{"formula": "AlS4V", "sg": "P-6m2", "xc": "PBE+D3(BJ)", "magnetization M [μ_B/atom]": 0.20}
{"formula": "HMnTa", "sg": "Amm2", "xc": "PW91", "magnetization M [μ_B/atom]": 0.45}